First-principles data

Within r²SCAN, trigonal PbGe₂O₆ [P3̄1m] is found to have a ΔHf of -1.5 eV per atom.